According to HISS, O interstitial near the amorphous HfO2/amorphous In3GaZn2O8 interface (site 0.5 Å deep on the a-In3GaZn2O8 side of interface 2, coordination 1 Hf + 1 O + 2 Zn for q = 0, 2 Hf + 1 Zn for q = -2) (remark: one site in one model; shallow levels aren't counted; includes a wider rearrangement of the stack; the defect moves or rebonds away from this site) has a stable charge with the Fermi level at the VBM of amorphous In3GaZn2O8 of 0.00 e and a stable charge with the Fermi level at the CBM of amorphous In3GaZn2O8 of -2 e.
According to TASK, Zn on Al's site near the interface of amorphous Al2O3 on amorphous In3GaZn2O8 (0.3 Å into the amorphous Al2O3 from interface 1, at a site bonded to 4 O) (remark: one site in one model; shallow levels aren't counted) has a stable charge with the Fermi level at the VBM of amorphous In3GaZn2O8 of 0.00 e and a stable charge with the Fermi level at the CBM of amorphous In3GaZn2O8 of -1 e.